First-principles data

Within HSEsol, Cu4Pd4Pt(110) (#139) (film thickness 11.4 Å) is found to have a density of states within about 0.2 eV of the Fermi level of 0.346 states/eV per atom. Within MACE-MPA-0 (machine-learned potential), ordered Sn0.75Si0.25Se2 (#21) is found to have a volume of 27.2 Å³ per atom. AlZn2Y3Mg3 (#157) was studied in MS0, where its density of states within about 0.4 eV of the Fermi level equals 0.608 states/eV per atom. Pd2Co (#139) was studied in MACE-MPA-0 (machine-learned potential), where its volume equals 14.1 Å³ per atom. Within PBEsol, a neutral vacancy on the Ta sublattice (site 1 of 2) in NbTaHfC3 (#156) (supercell of 48 atoms) is found to have a density of states within about 0.4 eV of the Fermi level of 0.382 states/eV per atom. Sn4Ti6Hf(10-11) (#166) (film thickness 9.5 Å) was studied in HSE06, where its theoretical band gap equals 0.00 eV. Within HSE06, O-site S (site 1 of 4) in SnHf3O8 (#3) (substitution level 1/16) is found to have a lattice constant a of 4.942 Å, a lattice constant b of 5.828 Å, a lattice constant c of 5.282 Å, a mean distance from the doped site to its 3 nearest neighbours of 2.418 Å and a change in volume per atom of 4.153 %. InLiK2As2 (#64) was studied in LAK (remark: doubtful: it includes the strain energy of another functional's geometry), where its formation energy equals -0.68 eV per atom. Ru2NbTi(110) (#123) (film thickness 10.8 Å) was studied in r²SCAN+D3(BJ)-ATM+SOC (remark: doubtful: it includes the strain energy of another functional's geometry), where its surface energy equals 2.67 J/m². A sheet of UNI (P4/nmm) (2 layers) was studied in LDA+U, where its electron affinity equals 4.18 eV. Within PBEsol, Heusler SnCuRh2 (#225) is found to have a density of states within about 0.4 eV of the Fermi level of 0.474 states/eV per atom. Cu2Pt3W (#123) was studied in PBEsol, where its elastic constant C33 equals 289.7 GPa, its elastic constant C44 equals 133.7 GPa, its Poisson's ratio (Hill average) equals 0.318, its longitudinal speed of sound in a polycrystal equals 4.619 km/s, its transverse speed of sound in a polycrystal equals 2.386 km/s and its elastic Debye temperature equals 331.0 K. Neutral interstitial Si in TiSi3O8 (#143) (36-atom simulation cell, with respect to the elemental phases) was studied in r²SCAN+D3(BJ), where its formation energy equals 3.14 eV. Y6P5Bi (C2/m) was studied in r2SCAN, where its volume equals 24.3 Å³ per atom. MnW4 (#87) was studied in r2SCAN, where its formation energy equals 0.14 eV per atom. Sn4ZnCo2 (#166) was studied in PBEsol, where its bulk modulus equals 98 GPa. Ni5Ti (#65) was studied in SevenNet-l3i5 (machine-learned potential), where its lowest optical phonon at the zone centre (negative if imaginary) equals 157.2 cm⁻¹. I-site Te in SbSeI (antimony selenoiodide) (#14) (substitution level 1/12) was studied in rev-vdW-DF2, where its lattice constant a equals 4.139 Å, its lattice constant b equals 10.46 Å, its lattice constant c equals 8.724 Å, its mean distance from the doped site to its 2 nearest neighbours equals 2.987 Å and its change in volume per atom equals -0.640 %. A neutral Ge antisite on the Te site in CdCu2GeS2Te2 (#42) (32-atom simulation cell, with respect to the elemental phases) was studied in HSE06 (remark: doubtful: it includes the strain energy of another functional's geometry), where its formation energy equals 1.76 eV. Ni3Rh(100) (#139) (film thickness 7.1 Å) was studied in HSEsol (remark: doubtful: the cells may be in different spin or electronic states, so their differences needn't come from the stated change), where its density of states within about 0.2 eV of the Fermi level equals 0.250 states/eV per atom, its spin polarisation near the Fermi level equals -9.38 % and its largest spin moment on one atom equals 1.127 μB. Measurements on SnCo2Mn (L2_1, Fm-3m) find an ordered moment of 3.6 μB (for Mn). Within r2SCAN, SnCo2Mn (#123) is found to have a density of states within about 0.4 eV of the Fermi level of 0.683 states/eV per atom, a spin polarisation near the Fermi level of -6.47 % and a largest spin moment on one atom of 3.415 μB. In2Ni4Sr (#140) was studied in MACE-MPA-0 (machine-learned potential), where its elastic constant C44 equals 25.22 GPa, its Poisson's ratio (Hill average) equals 0.327, its longitudinal speed of sound in a polycrystal equals 3.838 km/s, its transverse speed of sound in a polycrystal equals 1.946 km/s and its elastic Debye temperature equals 248.5 K. SnZr3(001) (#63) (film thickness 5.1 Å) was studied in r2SCAN, where its work function equals 3.97 eV. A neutral Mg antisite on the Pt site (site 3 of 5) in Pt12Mg3Ge (#123) (supercell of 32 atoms) was studied in HSE06, where its density of states within about 0.4 eV of the Fermi level equals 0.506 states/eV per atom. The (110) surface of Co2CuAl3 (P4/mmm) (4.0 Å film) was studied in PBEsol, where its net magnetic moment equals 0.22 μB per atom. Within BLYP, ordered Sr0.5Ca0.5Ni2F6 (#12) is found to have a theoretical band gap of 1.65 eV. Within r²SCAN+SOC, the (110) surface of La3AuZn2 (P4/mmm) (10.5 Å film) (remark: doubtful: it includes the strain energy of another functional's geometry) is found to have a surface energy of 0.84 J/m². Within vdW-DF2, the (0001) surface of Fe7Co2 (P-3m1) (14.6 Å film) is found to have a density of states within about 0.2 eV of the Fermi level of 0.646 states/eV per atom, a spin polarisation near the Fermi level of -51.08 % and a largest spin moment on one atom of 3.001 μB. Within HSE06, Hf2PbSrO6 (#44) is found to have a lattice constant a of 5.786 Å, a lattice constant b of 8.121 Å and a lattice constant c of 5.814 Å. Within HSE06, ordered Sn0.5Ge2.5C (#8) is found to have a density of states within about 0.4 eV of the Fermi level of 0.019 states/eV per atom. Within r²SCANh, a neutral vacancy on the Na sublattice in PdNaKS2 (#36) (supercell of 50 atoms) is found to have a theoretical widest gap near the Fermi level of 1.675 eV, a net spin moment of the cell of 1 μB and a largest spin moment on one atom of 0.128 μB. HgRb2O2(110) (#139) (film thickness 5.8 Å) was studied in PBEsol, where its electron affinity equals 1.53 eV.